Within LAK, SrPtPb (P213) is found to have a density of electronic states g(E) within roughly 0.4 eV on either side of the Fermi level of 0.456 states/eV per atom.

Within r2SCAN+D3(BJ), hexagonal niobium ditelluride (#194) (+1% biaxial strain parallel to (0001)) is found to have a density of electronic states g(E) within roughly 0.4 eV on either side of the Fermi level of 0.645 states/eV per atom, a strain energy E<sub>s</sub> of 1.877 meV per atom and a mean in-plane stress (negative in compression) of 1.275 GPa.

tetragonal Ba<sub>3</sub>Bi<sub>2</sub>N<sub>7</sub> (#139) was studied in DFT (r2SCAN), where its density of electronic states g(E) within roughly 0.4 eV on either side of the Fermi level equals 1.063 states/eV per atom.

Within DFT-PBEsol, hexagonal CuIn<sub>6</sub>Sb<sub>2</sub> (#189) (P-62m ordering, 42% unlike pairs) is found to have a density of electronic states g(E) within roughly 0.4 eV on either side of the Fermi level of 0.448 states/eV per atom and an E − E(P-62m order, 50% unlike pairs) of 55.30 meV per atom.

Within vdW-DF-cx, Fe5Co6Ga (Cmmm) is found to have a density of electronic states g(E) within roughly 0.4 eV on either side of the Fermi level of 0.821 states/eV per atom, a spin polarization around the Fermi energy of -60.40 % and a maximum site-projected spin moment of 2.706 μB.

Within DFT (r2SCAN), Co6Sn5Al (Cmmm) (+1.2% biaxial strain in the (010) plane) is found to have a density of electronic states g(E) within roughly 0.4 eV on either side of the Fermi level of 0.243 states/eV per atom, a spin polarization around the Fermi energy of 14.16 %, a maximum site-projected spin moment of 1.028 μB, a strain energy E<sub>s</sub> of 2.152 meV per atom and a mean in-plane stress (negative in compression) of 1.813 GPa.

tetragonal CaGe<sub>2</sub>MnRu (#119) (uud state) was studied in AM05, where its density of electronic states g(E) within roughly 0.4 eV on either side of the Fermi level equals 0.677 states/eV per atom, its spin polarization around the Fermi energy equals -3.61 %, its maximum site-projected spin moment equals 2.644 μB and its energy relative to the solution from a ferromagnetic initial guess equals 140.6 meV per Mn atom.

rhombohedral Hg<sub>2</sub>Pb<sub>2</sub>Se<sub>5</sub>Sn (#160) was studied in DFT (r2SCAN), where its density of electronic states g(E) within roughly 0.4 eV on either side of the Fermi level equals 0.180 states/eV per atom.

Within HSE12s, tetragonal AlMg<sub>3</sub>Pd<sub>4</sub> (#123) (P4/mmm ordering, 33% unlike pairs) is found to have a density of electronic states g(E) within roughly 0.4 eV on either side of the Fermi level of 0.296 states/eV per atom.

monoclinic MnPd<sub>4</sub>Pt (#12) was studied in DFT-PBEsol, where its density of electronic states g(E) within roughly 0.4 eV on either side of the Fermi level equals 1.089 states/eV per atom and its maximum site-projected spin moment equals 3.902 μB.

Within hybrid DFT (HSE06), VGe2 (Pnma) is found to have a density of electronic states g(E) within roughly 0.4 eV on either side of the Fermi level of 0.490 states/eV per atom.

Within hybrid DFT (HSE06), ZrNbPt12Sb2 (I4/mmm) is found to have a density of electronic states g(E) within roughly 0.4 eV on either side of the Fermi level of 0.442 states/eV per atom.